Simulation summary

compound; space group; system; theory; result
B4NAs2Bi; I-4; -; SevenNet-l3i5 (machine-learned potential); minimum optical phonon frequency ω_min at the Γ point (imaginary modes negative) 135.9 cm⁻¹
LuScIn4S8; C2/m; under biaxial strain of -3% in the (010) plane, other dimensions fixed; HISS; calculated bandgap 0.00 eV
Pb5SnS5Te; P3m1; -; WC; electronic density of states near the Fermi level (within about 0.4 eV) 0.087 states/eV per atom
ordered Zr2BTe0.5Se0.5; P-6m2; cell parameters taken from Zr4C2TeSe; r2SCAN; "avg. NN distance rNN 2.503 Å; mean distance d_avg of the 6 nearest atoms from the B site 2.393 Å"
SiGe3O8; C2; -; M05-2X; calculated bandgap 9.37 eV
Cu2CdVS2Se2; Fmm2; -; WC; net magnetization 0.12 μB/atom
MgYGaGe2; P3m1; -; LDA; electronic density of states near the Fermi level (within about 0.2 eV) 0.178 states/eV per atom
NbS2IBr; P-1; -; vdW-DF3-opt2; mean atomic volume 26.3 A^3/atom